Computed values

LAK on r²SCAN geometries run on amorphous InGaZnO4 with a low mass density of 5.53 g cm⁻³, metal with the most spin at an O vacancy (charge +1) (remark: not checked against measurements; a learned potential made the glass; the isotropic part lacks core polarization; such forms are almost never the stable ones; some sites may ionize in a larger cell) finished: isotropic ¹¹⁵In hyperfine coupling (mean over 13 sites where that is In) = 2957 MHz, A_iso(¹¹⁵In) (min. of 13 sites where that metal is In) = 1492 MHz, ¹¹⁵In isotropic hyperfine parameter a_iso (upper end of the range over 13 sites where that metal is In) = 5472 MHz, scatter (1σ) of the isotropic ¹¹⁵In hyperfine coupling (over 13 sites where that is In) = 1446 MHz, isotropic ¹¹⁵In hyperfine coupling (mean over the 8 sites where it's bonded to 4 O) = 3103 MHz, isotropic ¹¹⁵In hyperfine coupling (mean over the 4 sites where it's bonded to 5 O) = 2047 MHz